First-principles data

Calculations on tetragonal Ruddlesden-Popper Sr3Hf2O7 in I4/mmm with PBE yield a D_calc of 6.775 g/cm³, an average distance from each atom to its closest neighbor of 2.200 Å, a unit cell dimension a of 4.130 Å, a length of lattice vector c of 21.03 Å and an average distance from the Hf site to its 6 nearest neighbors of 2.072 Å.

With PBE, we obtain for FeCoPd2 in No. 65 a D_calc of 10.00 g/cm³, an average distance from each atom to its closest neighbor of 2.675 Å, a unit cell dimension a of 5.374 Å, a unit cell dimension b of 7.537 Å, a length of lattice vector c of 2.685 Å and an average distance from the Pd site to its 12 nearest neighbors of 2.679 Å.

With PBE, we obtain for Ga4AsP3 in Amm2 a D_calc of 4.305 g/cm³, an average distance from each atom to its closest neighbor of 2.396 Å, a unit cell dimension a of 3.934 Å, a unit cell dimension b of 7.870 Å, a length of lattice vector c of 11.13 Å and an average distance from the P site to its 4 nearest neighbors of 2.397 Å.

Calculations on TbTe in No. 187 with PBE yield a D_calc of 7.589 g/cm³, an average distance from each atom to its closest neighbor of 3.176 Å, a unit cell dimension a of 4.201 Å, a length of lattice vector c of 4.102 Å and an average distance from the Tb site to its 6 nearest neighbors of 3.176 Å.

In experiments on BeO (wurtzite, P63mc), the density is 3.02 g/cm³ (ceramic, 298 K). Calculations on BeO in No. 216 with PBE yield a D_calc of 2.970 g/cm³, an average distance from each atom to its closest neighbor of 1.656 Å, a unit cell dimension a of 3.824 Å and a closest interatomic contact involving beryllium of 1.656 Å.

Calculations on ZrSi3O8 in No. 65 with PBEsol yield a D_calc of 4.646 g/cm³, an average distance from each atom to its closest neighbor of 1.813 Å, a unit cell dimension a of 6.023 Å, a unit cell dimension b of 6.300 Å, a length of lattice vector c of 5.718 Å and an average distance from the Zr site to its 6 nearest neighbors of 2.035 Å.

Calculations on Sn3PbTe4 in Pm-3m with PBE yield a D_calc of 6.635 g/cm³, an average distance from each atom to its closest neighbor of 3.226 Å, a unit cell dimension a of 6.453 Å and an average distance from the Pb site to its 6 nearest neighbors of 3.226 Å.

Calculations on Ni3PdInBi in No. 156 with PBEsol yield a D_calc of 11.36 g/cm³, an average distance from each atom to its closest neighbor of 2.562 Å, a unit cell dimension a of 4.363 Å, a length of lattice vector c of 5.377 Å and an average distance from the Pd site to its 14 nearest neighbors of 2.837 Å.

With PBEsol, we obtain for Nb3ZrO8 in No. 25 a D_calc of 6.605 g/cm³, an average distance from each atom to its closest neighbor of 2.051 Å, a unit cell dimension a of 3.558 Å, a unit cell dimension b of 6.988 Å, a length of lattice vector c of 5.035 Å and an average distance from the Nb site to its 4 nearest neighbors of 2.060 Å.

Calculations on CdZnTe2 in P-4m2 with PBEsol yield a D_calc of 5.806 g/cm³, an average distance from each atom to its closest neighbor of 2.685 Å, a unit cell dimension a of 4.426 Å, a length of lattice vector c of 6.323 Å and an average distance from the Te site to its 4 nearest neighbors of 2.721 Å.

As measured, HfTiO4 (Pbcn) has a density of 7.21 g/cm³. Calculations on HfTiO4 in Pc with LDA yield a D_calc of 7.686 g/cm³, an average distance from each atom to its closest neighbor of 1.898 Å, a unit cell dimension a of 4.894 Å, a unit cell dimension b of 4.909 Å, a length of lattice vector c of 5.259 Å and an angle β between the conventional lattice vectors a and c of 96.78 deg.

With PBEsol, we obtain for Zn4Se3Te in P3m1 a D_calc of 5.484 g/cm³, an average distance from each atom to its closest neighbor of 2.461 Å, a unit cell dimension a of 4.054 Å, a length of lattice vector c of 13.32 Å and an average distance from the Zn site to its 4 nearest neighbors of 2.489 Å.